Within BEEF-vdW, the (11-20) surface of In4NP3 (P3m1) (4.0 Å film) is found to have an IP of 5.61 eV.

A (100) film of RhAs (about 11 Å thick, with P for the outermost As) was studied in DFT-LDA, where its work function equals 5.42 eV.

Within r²SCAN+D3(BJ)-ATM, a neutral bromine vacancy (VBr) in cubic Cs2MoBr6 (Fm-3m) (36-atom host supercell, chemical potentials taken from the elemental phases) (remark: doubtful: it includes the strain energy of another functional's geometry) is found to have a formation energy E_f of 1.44 eV.

Neutral antisite tellurium on the iron sublattice (TeFe) in orthorhombic RbFe2Te3 (Cmcm) (24-atom host supercell) was studied in r2SCAN meta-GGA, where its DOS near EF (about ±0.4 eV) equals 0.397 states/eV per atom, its DOS spin polarization near EF equals -12.62 %, its net μ_spin per cell equals 3.052 μB and its largest local spin magnetic moment μ_spin equals 3.050 μB.

orthorhombic GaAlAsSb (010) (Pmm2) (film 18.8 angstroms in thickness) was studied in r2SCAN meta-GGA, where its EA equals 4.06 eV.

rhombohedral Sc4Rh2AuCu (R-3m) was studied in DFT (PBEsol), where its DOS near EF (about ±0.4 eV) equals 0.628 states/eV per atom.

Within r²SCAN+SOC, a neutral Rh-on-Ir antisite in NbIr2Rh (P4/mmm) (32-atom cell) is found to have a DOS near EF (about ±0.4 eV) of 0.444 states/eV per atom.

tetragonal AuInTe2 (001) (I-42m) (film 6.9 angstroms in thickness) was studied in DFT-LDA, where its EA equals 4.47 eV.

Within r2SCAN meta-GGA, copper substituting for tin (CuSn) (7-fold site) in cubic Ru3Sn7 (Im-3m) (1-in-28 replacement) (remark: doubtful) is found to have an energy of substitution of 1.83 eV.

Pt substituting for Si in Zn2SiO4 (I-42d) (1 in 4) was studied in DFT-LDA (remark: doubtful), where its calculated maximum gap around the Fermi energy equals 0.547 eV. Experimentally, undoped Zn2SiO4 (willemite, R-3) has a band gap of 5.4 eV.

Within r²SCAN-L, neutral antisite vanadium on the ruthenium sublattice in tetragonal VRuIr6 (P4/mmm) (32-atom host supercell) is found to have a DOS near EF (about ±0.4 eV) of 0.902 states/eV per atom.

Arsenic substituting for tellurium (AsTe) (6-fold site) in orthorhombic BaYCuTe3 (Cmcm) (1-in-18 replacement) was studied in DFT (PBEsol) (remark: doubtful), where its energy of substitution equals 1.21 eV.

Within MACE-MPA-0+D3(BJ) (machine-learned potential), beryllium substituting for aluminum (BeAl) in monoclinic Ga3AlPAs3 (Pc) (1-in-4 replacement) is found to have an energy of substitution of 0.89 eV.

tetragonal Cu5Zn2Al (100) (I4/mmm) (film 9.3 angstroms in thickness) was studied in PET-MAD-S 1.6 (machine-learned potential), where its specific surface energy equals 1.61 J/m².

Within HSE06 hybrid DFT, orthorhombic La4Y2Sn3N2 (Imm2) (remark: doubtful: it includes the strain energy of another functional's geometry) is found to have an energy of mixing ΔE_mix (reference states: La6Sn3N2 and Y6Sn3N2, both in space group I4/mmm) of 36.06 meV/atom.

monoclinic Ag4Cu3 (110) (C2/m) (film 10.9 angstroms in thickness) was studied in r2SCAN meta-GGA, where its work function equals 4.25 eV.

A (100) film of Ta3WMo2 (thickness: approx. 9 Å, indexing: ordered cell, substitution: Nb for outermost Mo) was studied in DFT (PBEsol), where its work function equals 4.86 eV.

A (010) film of MgPd3P (thickness: approx. 8 Å, indexing: ordered cell, substitution: Zn for outermost Mg) was studied in DFT (PBEsol), where its average distance from each atom to its closest neighbor equals 2.357 angstrom, its thickness t measured between outermost atomic centres equals 6.109 angstrom and its distance from a substituent to the closest unsubstituted atom of the slab equals 2.556 angstrom.

Within HSE06 hybrid DFT, Sc3HfC2S2 (P3m1) is found to have a calculated energy gap of 0.00 eV.

The (001) surface of SrPdIn (Pnma) (4.2 Å film) was studied in vdW-DF-cx (remark: doubtful: it includes the strain energy of another functional's geometry), where its specific surface energy equals 1.02 J/m².

Within DFT-LDA, tetragonal La5Ag4Al (P4/mmm) (remark: doubtful: it includes the strain energy of another functional's geometry) is found to have a formation energy of -0.25 eV per atom.

rhombohedral KRhF6 (11-20) (R-3) (film 3.7 angstroms in thickness) was studied in HSE12s (remark: doubtful: it includes the strain energy of another functional's geometry), where its specific surface energy equals 0.06 J/m².

Within HSE06 hybrid DFT, a (110) film of CdSiSb2 (thickness ≈ 9 Å, indices referred to the ordered cell) is found to have a calculated energy gap of 0.69 eV.

Within HSE12s, tetragonal Ta2Mo3 (110) (P4/mmm) (film 9.0 angstroms in thickness) (remark: doubtful: it includes the strain energy of another functional's geometry) is found to have a specific surface energy of 3.11 J/m².